Relaxed structures from a DFT study of N on O's site at the threading mixed (a+c) dislocation in ZnO (P63mc)

They can include metastable forms and reference structures, such as a clean host or a free molecule. Learned potentials proposed many of the starting structures, and made any amorphous part.

The defect in the dipole's cell (NO335Zn336, charge +1), relaxed in r2SCAN:
672
Lattice="19.4025 -19.5811 2.2742 19.1206 19.5811 -3.3933 0 0 10.4225" pbc="T T T"
O 21.897 9.299 -1.961
O 17.101 12.1 -2.009
O 23.55 12.131 -1.996
O 15.607 14.983 -1.961
O 20.344 12.105 -1.932
Zn 28.35 7.507 -1.77
O 18.888 14.917 -1.831
O 22.127 14.932 -1.827
Zn 13.821 10.256 -1.646
Zn 26.724 10.265 -1.617
O 17.616 17.723 -1.617
O 20.849 17.72 -1.617
Zn 15.414 7.336 -1.508
Zn 15.467 13.06 -1.454
Zn 26.892 4.743 -1.355
Zn 25.155 7.491 -1.423
Zn 17.023 10.202 -1.422
Zn 23.512 10.267 -1.391
Zn 25.177 13.069 -1.412
Zn 18.695 7.412 -1.307
Zn 21.952 7.457 -1.277
Zn 20.278 10.228 -1.33
Zn 18.714 13.016 -1.303
Zn 21.957 13.045 -1.289
Zn 17.253 15.817 -1.185
Zn 20.523 4.662 -1.095
Zn 23.746 4.682 -1.131
Zn 20.512 15.827 -1.135
Zn 35.727 0.9 -1.012
Zn 28.932 2.066 -1.005
Zn 32.518 1.295 -0.905
Zn 25.793 1.907 -0.876
Zn 19.246 18.617 -0.908
Zn 19.373 1.899 -0.812
Zn 22.581 1.901 -0.809
O 32.938 4.835 -0.686
Zn 21.362 -0.891 -0.471
Zn 24.599 -0.884 -0.482
O 8.447 1.938 -0.523
O 11.654 1.88 -0.537
Zn 34.603 3.776 -0.452
Zn 27.901 -0.858 -0.376
N 29.775 -1.647 -0.278
O 7.213 4.7 -0.291
Zn 13.014 0.555 -0.221
O 31.732 -4.48 -0.066
Zn 26.622 -3.658 -0.105
O 10.549 4.615 -0.126
O 9.025 7.465 -0.077
Zn 3.637 0.918 0.017
Zn 6.84 0.932 0.002
Zn 10.025 0.876 -0.008
O 29.843 4.818 0.027
Zn 17.04 -3.741 0.149
O 10.693 10.298 0.081
Zn 28.397 -6.433 0.188
Zn 29.967 -3.582 0.189
Zn 5.577 3.729 0.237
O 12.305 7.37 0.177
O 28.245 7.56 0.196
Zn 8.828 3.708 0.303
O 13.87 10.282 0.35
Zn 31.584 4.182 0.419
O 13.958 4.393 0.354
Zn 7.357 6.53 0.437
O 26.65 10.313 0.351
Zn 31.633 -6.395 0.515
Zn 12.125 3.562 0.514
O 15.472 7.347 0.491
O 25.11 7.498 0.545
O 15.503 13.101 0.536
O 12.346 -4.721 0.632
O 33.754 -1.745 0.638
O 26.842 4.724 0.611
Zn 10.592 6.453 0.609
Zn 29.922 6.691 0.618
O 17.053 10.224 0.566
O 20.275 10.246 0.649
O 23.475 10.293 0.582
O 25.113 13.127 0.561
Zn 15.584 -6.569 0.682
O 18.719 7.402 0.679
O 21.945 7.45 0.699
O 18.715 13.057 0.68
O 21.924 13.089 0.688
O 10.741 -7.482 0.794
O 17.254 4.542 0.78
O 23.742 4.652 0.843
Zn 12.233 9.256 0.811
Zn 28.323 9.414 0.813
O 17.255 15.881 0.803
O 20.483 15.886 0.847
Zn 33.346 -3.682 0.883
O 20.537 4.621 0.89
Zn 13.826 6.31 0.943
Zn 14.049 -3.919 1.037
O 30.396 -0.971 0.966
O 35.717 0.983 0.973
O 28.996 1.982 0.97
Zn 13.816 12.162 0.986
O 32.473 1.236 1.063
O 25.811 1.865 1.109
Zn 26.764 6.618 1.089
Zn 15.406 9.245 1.081
Zn 25.115 9.367 1.128
O 19.21 18.686 1.071
O 7.586 -7.459 1.179
Zn 12.422 -6.582 1.214
O 9.293 -4.681 1.202
O 16.175 1.713 1.185
O 19.39 1.828 1.174
O 22.603 1.849 1.175
Zn 28.471 3.862 1.155
Zn 17.073 12.093 1.211
Zn 23.558 12.141 1.243
Zn 17.079 6.462 1.259
Zn 23.574 6.548 1.329
Zn 18.657 9.292 1.253
Zn 21.904 9.331 1.273
Zn 20.332 12.105 1.298
Zn 15.572 14.934 1.26
Zn 10.814 -9.33 1.396
Zn 35.433 -0.94 1.366
Zn 32.286 -0.736 1.441
Zn 15.584 3.617 1.358
Zn 20.345 6.523 1.38
Zn 18.871 14.888 1.395
Zn 22.112 14.914 1.406
O 6.192 -4.628 1.461
O 11.329 -1.944 1.51
O 21.355 -0.96 1.512
O 24.548 -0.95 1.495
Zn 25.358 3.751 1.491
O 34.498 3.841 1.501
O 8.158 -1.818 1.647
O 14.928 -1.378 1.552
O 18.134 -1.022 1.564
O 27.691 -0.908 1.632
Zn 18.903 3.722 1.561
Zn 22.16 3.738 1.594
Zn 17.606 17.67 1.588
Zn 20.83 17.683 1.608
Zn 9.246 -6.565 1.696
O 4.948 -1.827 1.74
O 12.971 0.586 1.734
Zn 10.943 -3.833 1.756
O 23.373 -3.746 1.816
Zn 27.459 1.033 1.828
Zn 30.734 1.799 1.83
Zn 34.187 1.92 1.768
O 20.151 -3.754 1.874
O 26.635 -3.752 1.885
Zn 17.831 0.904 1.931
Zn 21.006 0.948 1.911
Zn 24.223 0.961 1.89
O 20.125 -14.891 2.025
O 23.344 -14.886 1.95
O 21.915 -6.541 2.046
O 25.155 -6.535 2.034
O 3.652 0.962 1.998
O 6.865 0.986 1.981
O 10.043 0.954 1.965
O 21.896 -12.114 2.11
O 25.142 -12.103 2.085
O 23.571 -9.324 2.109
O 16.977 -3.879 2.11
Zn 7.817 -3.708 2.079
Zn 14.854 0.631 2.105
O 16.979 -14.819 2.233
O 20.347 -9.336 2.211
O 26.831 -9.314 2.158
O 18.706 -6.582 2.23
O 28.42 -6.511 2.177
Zn 4.621 -3.716 2.22
O 29.953 -3.713 2.215
Zn 22.959 -1.848 2.239
O 31.379 3.733 2.247
O 5.596 3.779 2.222
Zn 19.829 -18.694 2.328
O 18.694 -12.086 2.28
Zn 19.773 -1.854 2.284
Zn 26.111 -1.859 2.254
Zn 13.05 -1.456 2.335
Zn 9.821 -0.972 2.337
O 8.869 3.779 2.293
Zn 16.59 -1.969 2.373
Zn 29.268 -1.842 2.36
Zn 6.575 -0.919 2.419
O 7.378 6.574 2.42
Zn 21.757 -15.882 2.535
O 17.128 -9.313 2.481
O 31.684 -6.374 2.516
Zn 21.776 -4.643 2.545
Zn 24.987 -4.638 2.541
Zn 3.345 -0.936 2.465
O 12.206 3.671 2.518
O 15.507 -12.044 2.615
O 15.495 -6.538 2.647
Zn 33.095 4.67 2.589
O 10.632 6.497 2.597
O 29.854 6.569 2.583
Zn 18.577 -15.905 2.654
Zn 23.529 -13.063 2.676
Zn 25.195 -10.247 2.743
Zn 23.539 -7.446 2.693
Zn 26.768 -7.432 2.743
Zn 18.64 -4.684 2.714
Zn 28.248 -4.618 2.683
Zn 11.728 1.736 2.683
Zn 2.051 1.849 2.72
Zn 5.266 1.88 2.695
Zn 8.482 1.87 2.708
Zn 20.323 -13.079 2.769
Zn 21.982 -10.268 2.776
Zn 20.357 -7.467 2.802
O 12.271 9.271 2.807
O 28.257 9.342 2.779
Zn 28.434 -10.247 2.853
O 13.922 -9.293 2.901
O 13.85 -3.662 2.892
O 33.4 -3.605 2.887
Zn 7.227 4.668 2.934
O 13.878 6.315 2.947
Zn 17.161 -13.031 3.022
Zn 18.787 -10.25 2.962
Zn 30.029 -7.39 2.955
O 13.857 12.175 2.989
O 12.31 -12.028 3.107
Zn 17.174 -7.451 3.09
Zn 31.618 -4.466 3.099
O 28.367 3.729 3.128
Zn 10.528 4.57 3.085
O 26.699 6.535 3.058
Zn 8.999 7.456 3.143
O 15.442 9.235 3.078
O 25.077 9.325 3.097
O 12.331 -6.497 3.182
Zn 15.508 -4.648 3.195
O 17.112 6.425 3.249
O 18.673 9.275 3.237
O 21.894 9.303 3.249
O 17.096 12.103 3.203
O 23.549 12.133 3.215
Zn 15.606 -10.211 3.31
O 35.417 -0.858 3.345
Zn 30.026 4.762 3.275
O 23.537 6.49 3.304
Zn 10.648 10.3 3.294
O 20.342 12.106 3.279
O 15.593 14.988 3.261
O 10.727 -9.266 3.363
O 32.292 -0.661 3.431
O 15.648 3.541 3.365
O 20.342 6.478 3.361
Zn 12.238 7.358 3.386
Zn 28.351 7.516 3.446
O 18.888 14.915 3.382
O 22.127 14.932 3.385
Zn 14.016 -12.918 3.468
O 25.289 3.672 3.467
Zn 13.841 4.391 3.535
Zn 14.007 -7.448 3.55
O 18.911 3.655 3.552
O 22.128 3.665 3.576
Zn 13.817 10.262 3.568
Zn 26.723 10.268 3.595
O 17.649 17.72 3.575
O 20.86 17.718 3.591
O 9.158 -6.492 3.664
O 10.803 -3.697 3.72
O 30.576 1.341 3.738
O 34.198 2.07 3.742
Zn 15.411 7.339 3.704
Zn 12.408 -10.183 3.764
Zn 33.768 -1.855 3.798
O 27.345 0.971 3.816
Zn 25.15 7.499 3.789
Zn 17.021 10.205 3.79
Zn 23.51 10.269 3.821
Zn 15.465 13.065 3.758
Zn 25.176 13.07 3.8
Zn 12.511 -4.662 3.881
O 17.79 0.831 3.909
O 20.958 0.868 3.892
O 24.149 0.871 3.875
Zn 26.88 4.761 3.854
Zn 18.692 7.415 3.905
Zn 21.947 7.463 3.935
Zn 20.276 10.23 3.882
Zn 18.713 13.015 3.909
Zn 21.955 13.046 3.922
Zn 10.836 -7.43 4.041
Zn 17.212 4.597 3.99
Zn 17.253 15.82 4.018
O 7.726 -3.627 4.051
O 14.775 0.578 4.065
Zn 20.514 4.666 4.117
Zn 23.73 4.696 4.081
Zn 20.512 15.827 4.075
O 4.561 -3.651 4.197
O 22.919 -1.92 4.219
O 26.093 -1.927 4.237
Zn 35.726 0.893 4.211
Zn 32.528 1.246 4.154
Zn 28.868 2.144 4.205
O 19.829 -18.641 4.31
O 16.593 -2.097 4.35
O 19.723 -1.931 4.263
O 12.965 -1.323 4.299
O 9.73 -0.879 4.324
Zn 19.266 18.618 4.303
Zn 7.624 -7.437 4.426
O 29.279 -1.861 4.361
O 3.291 -0.87 4.445
O 6.502 -0.842 4.399
Zn 16.155 1.85 4.396
Zn 19.36 1.903 4.399
Zn 22.554 1.908 4.401
Zn 25.723 1.954 4.352
O 21.756 -15.836 4.515
Zn 9.324 -4.706 4.45
O 21.719 -4.689 4.52
O 24.966 -4.671 4.524
Zn 30.624 -0.497 4.514
O 32.931 4.798 4.525
O 18.546 -15.847 4.631
O 20.292 -13.044 4.743
O 23.526 -13.025 4.654
O 25.198 -10.225 4.724
O 23.517 -7.453 4.671
O 26.783 -7.429 4.732
O 18.545 -4.749 4.681
Zn 6.187 -4.644 4.702
O 28.261 -4.627 4.687
Zn 21.323 -0.886 4.745
Zn 27.593 -0.767 4.666
O 2.004 1.91 4.698
O 5.223 1.939 4.674
O 8.446 1.94 4.688
O 11.652 1.883 4.675
O 21.953 -10.251 4.75
O 28.464 -10.221 4.842
O 20.294 -7.485 4.771
Zn 11.247 -2.068 4.751
Zn 14.895 -1.299 4.784
Zn 18.111 -0.911 4.788
Zn 24.499 -0.877 4.75
Zn 34.586 3.724 4.765
O 18.724 -10.251 4.932
Zn 8.12 -1.869 4.878
O 7.212 4.704 4.92
O 17.087 -13.015 4.988
O 30.076 -7.371 4.959
Zn 23.335 -3.684 5.039
Zn 4.921 -1.862 4.97
Zn 13.01 0.556 4.991
Zn 18.248 -17.75 5.072
O 17.077 -7.498 5.057
O 15.351 -4.761 5.15
O 31.695 -4.435 5.142
Zn 20.144 -3.676 5.107
Zn 26.562 -3.662 5.109
O 10.548 4.619 5.086
O 9.025 7.473 5.135
Zn 23.38 -14.92 5.184
Zn 3.634 0.918 5.227
Zn 6.838 0.934 5.213
Zn 10.023 0.878 5.203
O 29.866 4.796 5.238
Zn 20.182 -14.937 5.263
Zn 21.927 -12.124 5.349
Zn 25.145 -12.109 5.317
O 15.511 -10.256 5.275
Zn 23.574 -9.305 5.345
Zn 21.914 -6.494 5.284
Zn 25.129 -6.494 5.268
Zn 29.879 -3.694 5.252
O 10.692 10.317 5.29
O 13.89 -13.032 5.428
Zn 26.807 -9.3 5.388
Zn 28.364 -6.479 5.418
Zn 17.035 -3.741 5.361
Zn 5.575 3.731 5.448
O 12.304 7.378 5.389
O 28.259 7.549 5.411
Zn 17.057 -14.908 5.48
Zn 18.753 -12.115 5.526
Zn 20.377 -9.321 5.454
O 13.898 -7.504 5.514
Zn 18.739 -6.532 5.477
Zn 8.827 3.71 5.514
Zn 31.591 4.079 5.625
O 13.958 4.397 5.566
Zn 7.357 6.534 5.648
O 13.861 10.301 5.562
O 26.654 10.308 5.563
O 12.32 -10.248 5.729
Zn 17.189 -9.332 5.728
Zn 31.626 -6.376 5.721
Zn 12.124 3.565 5.726
O 15.469 7.354 5.702
O 15.495 13.11 5.747
O 12.345 -4.72 5.843
O 33.847 -1.736 5.798
O 26.849 4.722 5.823
Zn 10.591 6.458 5.82
Zn 29.934 6.667 5.833
O 25.113 7.496 5.757
O 17.049 10.228 5.778
O 23.476 10.291 5.794
O 25.114 13.124 5.773
Zn 15.584 -12.112 5.866
Zn 15.582 -6.569 5.894
O 18.717 7.403 5.891
O 21.946 7.449 5.912
O 20.274 10.245 5.861
O 18.712 13.053 5.891
O 21.924 13.087 5.899
O 10.741 -7.48 6.006
O 17.253 4.544 5.992
Zn 12.229 9.265 6.023
Zn 28.327 9.406 6.023
O 17.26 15.881 6.007
Zn 14.01 -9.339 6.148
Zn 33.343 -3.643 6.092
O 32.567 1.42 6.127
O 20.537 4.621 6.102
O 23.745 4.652 6.056
O 20.484 15.884 6.058
Zn 14.048 -3.918 6.25
O 35.723 0.999 6.201
O 28.979 2.001 6.165
Zn 13.824 6.314 6.154
Zn 13.798 12.186 6.194
O 25.805 1.871 6.333
Zn 26.768 6.617 6.3
Zn 15.399 9.254 6.291
Zn 25.117 9.366 6.34
O 19.233 18.686 6.282
Zn 12.425 -12.084 6.353
O 7.585 -7.456 6.391
Zn 12.422 -6.581 6.425
O 9.293 -4.68 6.414
O 16.176 1.713 6.397
O 19.389 1.827 6.386
O 22.6 1.848 6.385
Zn 28.482 3.876 6.389
Zn 17.065 12.097 6.423
O 30.664 -0.52 6.538
Zn 17.076 6.465 6.47
Zn 23.575 6.548 6.543
Zn 18.654 9.294 6.464
Zn 21.904 9.33 6.485
Zn 20.331 12.104 6.51
Zn 23.558 12.14 6.454
Zn 15.569 14.943 6.461
Zn 10.816 -9.328 6.608
Zn 35.508 -0.935 6.597
Zn 32.619 -0.537 6.638
Zn 15.584 3.618 6.571
Zn 20.344 6.523 6.592
Zn 18.872 14.883 6.604
Zn 22.114 14.911 6.617
O 6.192 -4.628 6.673
O 11.329 -1.944 6.722
O 21.358 -0.959 6.729
O 24.563 -0.944 6.73
O 27.651 -0.854 6.654
Zn 25.362 3.76 6.715
O 34.521 3.88 6.721
O 14.928 -1.38 6.764
O 18.133 -1.023 6.777
Zn 18.902 3.722 6.775
Zn 22.161 3.739 6.808
Zn 17.653 17.652 6.82
Zn 20.846 17.678 6.823
Zn 9.246 -6.564 6.907
O 8.159 -1.818 6.859
O 12.971 0.586 6.946
Zn 10.943 -3.832 6.967
O 23.371 -3.742 7.024
O 4.952 -1.828 6.95
Zn 29.27 -1.773 6.956
Zn 30.76 1.717 6.963
Zn 34.214 1.971 7.034
O 18.201 -17.676 7.05
O 20.15 -3.755 7.086
O 26.639 -3.7 7.101
Zn 17.831 0.904 7.145
Zn 21.006 0.95 7.129
Zn 24.22 0.97 7.113
Zn 27.471 1.076 7.07
O 20.119 -14.892 7.236
O 23.342 -14.883 7.162
O 25.161 -6.518 7.25
O 3.656 0.963 7.208
O 6.866 0.986 7.192
O 10.043 0.955 7.176
O 21.894 -12.114 7.322
O 25.143 -12.096 7.298
O 23.573 -9.318 7.322
O 21.915 -6.541 7.26
O 16.975 -3.881 7.322
Zn 7.816 -3.707 7.29
O 29.905 -3.547 7.328
Zn 14.855 0.631 7.315
O 16.954 -14.844 7.444
O 20.343 -9.34 7.423
O 26.835 -9.295 7.374
O 18.703 -6.586 7.443
O 28.427 -6.457 7.405
Zn 4.62 -3.715 7.431
O 5.599 3.78 7.432
Zn 19.827 -18.696 7.537
O 18.684 -12.096 7.493
Zn 19.774 -1.855 7.497
Zn 22.967 -1.846 7.455
Zn 26.156 -1.805 7.514
Zn 13.05 -1.455 7.548
Zn 9.822 -0.971 7.548
O 31.385 3.729 7.47
O 8.869 3.78 7.504
Zn 16.589 -1.97 7.586
Zn 6.577 -0.918 7.63
O 7.379 6.576 7.631
Zn 21.754 -15.881 7.745
O 17.123 -9.321 7.694
O 31.665 -6.313 7.721
Zn 24.996 -4.616 7.745
Zn 3.352 -0.935 7.676
O 12.207 3.671 7.73
O 15.495 -12.06 7.828
Zn 21.777 -4.642 7.756
Zn 33.079 4.681 7.79
O 10.632 6.497 7.808
O 29.851 6.55 7.8
Zn 18.57 -15.907 7.862
Zn 23.529 -13.06 7.887
Zn 23.545 -7.439 7.904
O 15.494 -6.542 7.858
Zn 18.639 -4.687 7.924
Zn 28.267 -4.551 7.908
Zn 11.728 1.736 7.894
Zn 2.057 1.853 7.931
Zn 5.268 1.882 7.906
Zn 8.483 1.871 7.919
Zn 20.319 -13.08 7.98
Zn 21.983 -10.266 7.987
Zn 25.2 -10.238 7.956
Zn 20.356 -7.47 8.012
Zn 26.778 -7.41 7.961
O 12.272 9.268 8.018
O 28.257 9.335 7.989
Zn 28.436 -10.238 8.064
O 13.921 -9.299 8.113
O 13.85 -3.665 8.105
O 33.394 -3.565 8.097
Zn 7.228 4.67 8.145
Zn 17.149 -13.05 8.227
Zn 18.783 -10.258 8.172
Zn 30.029 -7.372 8.167
O 13.88 6.313 8.157
O 13.868 12.163 8.192
O 12.313 -12.038 8.318
Zn 17.172 -7.458 8.301
Zn 31.607 -4.415 8.336
Zn 10.529 4.571 8.296
O 26.701 6.518 8.269
O 15.446 9.231 8.286
O 25.079 9.318 8.309
O 12.332 -6.5 8.394
Zn 15.508 -4.653 8.407
O 28.37 3.683 8.364
Zn 8.999 7.459 8.354
O 18.676 9.273 8.448
Zn 15.601 -10.226 8.521
Zn 30.027 4.729 8.482
O 17.115 6.422 8.46
O 23.542 6.48 8.517
Zn 10.649 10.299 8.507
O 10.73 -9.271 8.575
O 35.489 -0.868 8.571
O 32.621 -0.48 8.593
O 15.651 3.539 8.577
O 20.345 6.474 8.572
Zn 12.239 7.356 8.597
Zn 14.006 -12.954 8.679
O 25.304 3.645 8.689
Zn 13.843 4.389 8.746
Zn 14.006 -7.454 8.762
Zn 30.72 -0.634 8.838
O 18.917 3.652 8.764
O 22.137 3.658 8.788
O 9.159 -6.494 8.875
O 10.804 -3.698 8.932
O 30.648 1.357 8.895
Zn 12.409 -10.194 8.976
O 34.192 2.106 9.012
Zn 12.51 -4.666 9.092
Zn 33.848 -1.867 9.068
O 17.799 0.831 9.121
O 20.978 0.867 9.108
O 24.181 0.868 9.092
O 27.413 0.875 9.055
Zn 17.217 4.594 9.201
Zn 10.837 -7.435 9.252
O 7.727 -3.628 9.263
O 14.779 0.577 9.275
O 4.563 -3.652 9.408
O 22.981 -1.907 9.434
O 19.837 -18.639 9.52
O 19.748 -1.925 9.475
O 26.28 -1.864 9.49
O 12.97 -1.325 9.512
O 9.733 -0.88 9.535
Zn 7.626 -7.441 9.637
O 16.603 -2.094 9.562
O 6.506 -0.844 9.611
Zn 16.162 1.847 9.607
O 21.762 -15.833 9.725
Zn 9.325 -4.708 9.661
O 21.738 -4.677 9.732
O 25.005 -4.638 9.73
O 3.3 -0.871 9.656
O 18.557 -15.837 9.838
O 23.532 -13.02 9.865
O 25.207 -10.213 9.935
O 23.532 -7.437 9.882
O 26.805 -7.401 9.945
O 18.553 -4.744 9.892
Zn 6.189 -4.646 9.913
O 28.356 -4.563 9.9
O 2.007 1.909 9.91
O 5.225 1.938 9.885
O 20.299 -13.037 9.954
O 21.962 -10.243 9.961
O 20.303 -7.476 9.981
Zn 11.251 -2.069 9.962
Zn 14.902 -1.298 9.996
Zn 18.127 -0.913 9.998
O 18.731 -10.241 10.141
O 28.464 -10.219 10.052
Zn 8.123 -1.87 10.089
O 17.097 -12.995 10.193
O 30.085 -7.379 10.163
Zn 4.927 -1.865 10.182
Zn 18.264 -17.738 10.283
O 17.081 -7.493 10.267
Zn 20.154 -3.674 10.319
Zn 23.356 -3.678 10.255
Zn 23.384 -14.915 10.395
O 15.355 -4.76 10.362
Zn 20.191 -14.93 10.475
Zn 25.15 -12.099 10.526
O 15.514 -10.249 10.486
Zn 21.923 -6.486 10.493
Zn 25.144 -6.471 10.475
O 13.894 -13.019 10.64
Zn 21.934 -12.116 10.559
Zn 23.582 -9.292 10.554
Zn 26.816 -9.279 10.596
Zn 17.078 -14.884 10.691
Zn 18.761 -12.104 10.736
Zn 20.384 -9.313 10.664
O 13.899 -7.503 10.726
Zn 18.743 -6.528 10.687
O 12.318 -10.251 10.942
Zn 17.192 -9.328 10.938
Zn 15.588 -12.107 11.073
Zn 14.008 -9.341 11.357
Zn 12.417 -12.09 11.562
O 18.207 -17.668 12.259
